Compound & Case & Method & Remark & Initial-state chemical shift of the O 1s binding energy from its mean in the defect-free film [eV] & Initial-state contribution to the O 1s binding energy shift, referenced to the same atom with no defect present [eV] \\
\hline
low-density amorphous InGaZnO$_{4}$ (4.75 g/cm³) & O atom (bonded to 2 In and 1 Ga; 2.79 Å from the defect) at interstitial H (charge +1; as a hydroxyl; nearest metals Ga at 2.4 Å, Ga at 2.6 Å, Zn at 2.7 Å, Zn at 2.9 Å and In at 3.2 Å) & r2SCAN & not checked against measurements; a learned potential made the glass; without the cell's charged background, about 0.2 eV higher per unit of positive charge; with the core hole its sign may differ & -0.01 & 0.19 \\